r2SCAN+rVV10 predicts that barium bismuth oxide (Ba₃BiO₅) (P1̄, triclinic) has a calculated energy band gap of 1.0 eV.